compound	space group	case	method	remark	result
rocksalt lithium chloride	-	Schottky defect	RPA+ on HSE06's orbitals	-	defect formation energy (components far apart, each fully charged) 1.51 eV
uranyl chloride (UO$_2$Cl$_2$)	Pnma	N at the O position (NO), 4c (0.33, 0.25, 0.29)	r2SCAN with HSE06 band edges	further charges may be stable	PL FWHM (300 K, electron capture, initial charge 0) 0.39 eV
VCoSi (vanadium cobalt silicide)	Pnma	(210)-oriented surface, Si termination above V	r²SCAN	-	calculated forbidden gap width at the crystal surface 0.00 eV
Au2 O7 Se2	Pba2	H interstitial (H$_{\mathrm{i}}$)	r2SCAN+rVV10 with HSE06 band edges	-	zero-phonon line (ZPL) for hole capture at q = 0 2.06 eV; relaxation energy for hole capture in charge state 0 0.42 eV; luminescence band maximum for radiative capture of a hole by the defect with charge 0 1.64 eV; 300 K emission peak width (FWHM) for capture of a VBM hole by the 0 charge state 0.42 eV
Pb2CrF7	P21/c	(011) surface, ending in F over F, F, Cr, F, Pb and F, from the bulk band edges	HSE	-	IP 8.2 eV
LuAlO3	Pnma	(001) surface, ending in O over 2 O and Lu	r²SCAN	-	filled surface-state position with respect to the VB maximum 0.18 eV; depth of empty surface states below the conduction band minimum 2.50 eV; mean in-plane tensile surface stress 5.0 N/m
AgBiZrS$_4$ (silver bismuth zirconium sulfide)	Imma	(010)-oriented surface, half a layer of Bi termination above S, from the bulk band edges	r²SCAN	-	IP 5.1 eV
ScCrO3	Pnma	(100) surface, ending in 2 O over ScO, from the bulk band edges	r2SCAN+U	-	IP 5.6 eV
hexagonal Er3CuSnS7	P63	antisite Sn on the Er sublattice	r2SCAN with HSE06 band edges	4f levels left out	(1+/0) thermodynamic transition level above the valence band edge 0.75 eV; (1+/0) thermodynamic transition level below the conduction band edge 1.73 eV; (0/1-) thermodynamic transition level above the valence band edge 0.80 eV; (0/1-) thermodynamic transition level below the conduction band edge 1.69 eV
bismuth tetratitanate (Bi$_2$Ti$_4$O$_{11}$)	C2/m	neutral missing Bi atom (VBi), bismuth chemical potential at its upper limit	r²SCAN	-	formation energy without structural relaxation 8.64 eV; net magnetic moment change Δμ 1 μ_B
Li$_2$AgPb intermetallic	F$\bar{4}$3m	(111)-oriented surface, half a layer of Li termination above Li and Pb and, on the other side, half a layer of Li termination above Ag	r²SCAN	-	mean surface energy γ 0.68 J/m2; azimuthally averaged mean surface stress (tensile > 0) -0.1 N/m
Mg$_2$HgZnSe$_4$ (magnesium mercury zinc selenide)	I$\bar{4}$2m	N at the Se position (NSe), in the growth environment that most promotes this defect	r2SCAN+rVV10 with HSE06 band edges	-	formation energy ΔE$_f$ with the Fermi level at the center of the bandgap 3.19 eV